Computed values

| Compound | System | Theory | Remark | Fermi contact term for ¹¹⁵In [MHz] | Principal hyperfine parameter A_ii of ¹¹⁵In (smallest in magnitude) [MHz] | A_mid(¹¹⁵In) (hyperfine principal value of intermediate magnitude) [MHz] | Principal ¹¹⁵In hyperfine coupling constant of greatest magnitude [MHz] |
|---|---|---|---|---|---|---|---|
| amorphous InGaZnO4 with a low mass density of 5.53 g cm⁻³ | In atom (neighbours O at 2.10, 2.12, 2.18, 2.26 and 2.50 Å; nearest metal Ga at 2.99 Å; 1.72 Å from the defect) with the most spin in its sphere at an O vacancy (charge +1; the missing O was bonded to 3 In and 1 Ga; nearest metals In at 1.7 Å, Ga at 2.0 Å, In at 2.5 Å, In at 2.5 Å and Zn at 3.3 Å) | DFT (r2SCAN) | not checked against measurements; a learned potential made the glass; this method's Ga and In couplings were 30 to 70% too small in two measured radicals; the isotropic part lacks core polarization; this form is never the stable one in HSE06 | 1788 | 1720 | 1723 | 1920 |